{"compound": "V-Rh-Pt compound V2RhPt", "space_group": "P4/mmm", "method": "r2SCAN", "absorption of a small sphere in water (400 to 700 nm) [μm²/μm³]": 8.4, "absorption of a small sphere in water (700 to 1350 nm) [μm²/μm³]": 3.6}
{"compound": "HfSnF6", "space_group": "C2/m", "method": "r²SCAN + spin-orbit coupling", "r2SCAN gap with the coupling [eV]": 4.81}